α-cristobalite SiO2(101) with 4.9 Q3 silanols (single Si-OH) per nm², reaction O-Ru(EtCp)* + H2O + H2O → O-Ru(OH)* + EtCpH + H2O (co-reactant's ligand exchange; following O-H* + Ru(EtCp)(dmpd) → O-Ru(EtCp)* + Hdmpd; the grafted Ru is bonded to one O and one OH of the surface; dmpd = 2,4-dimethylpentadienyl), in-plane supercell area 1.63 nm² | rev-vdW-DF2//r²SCAN+rVV10 (remark: not checked against measurements) | E_ads of both co-adsorbed molecules before reaction (negative if bound) -1.55 eV
Si(110), with one H on each top Si atom, etch step (*Si)(*SiH)SiF2 + HF(g) + NH3(g) → (*SiH)SiF3 + *SiH + NH3(g) (HF breaking the Si-Si back bond, with NH3 as the proton's relay; once the site has reacted with 1 HF), 1.25 nm² cell | r²SCAN+rVV10 (remark: not checked against measurements) | ΔE_ads of the co-adsorbed reactant pair (negative if favorable) -1.02 eV | ΣE(isolated products) − ΣE(isolated reactants) -1.99 eV | energy of reaction from infinitely separated reactants to surface-bound products prior to desorption -2.28 eV | desorption energy of the gas-phase product 0.30 eV
aminated monoclinic HfO2(001), with 3.8 bridging NH2 and 3.8 bridging OH per nm², etch step *Hf + *OH + HF(g) + H2O(g) → *Hf-F + H2O(g) + H2O(g) (HF turning OH into H2O, with H2O as the proton's relay), 1.06 nm² slab cell | r²SCAN+rVV10 (remark: not checked against measurements; the surface is metastable, as it has a lower form) | pre-reaction coadsorption energy of both molecules, negative when bound -1.26 eV
(10-10)-oriented β-Si3N4 covered by NH2 and NH species at respective areal densities of 4.5 and 4.5 per nm², etch step (*N)3Si(NH2) + HF(g) + NH3(g) → (*N)3SiF + NH3(g) + NH3(g) (HF replacing NH2, with NH3 as the proton's relay), A_cell = 1.32 nm² | HSE06-D3(BJ)//r²SCAN+rVV10 with a ωB97M-V cluster correction (remark: not checked against measurements) | ΔE_ads of the co-adsorbed reactant pair (negative if favorable) -1.26 eV | ΣE(isolated products) − ΣE(isolated reactants) -0.93 eV | energy of reaction from infinitely separated reactants to surface-bound products prior to desorption -1.68 eV | E(both gaseous products desorbed) − E(both adsorbed) 0.75 eV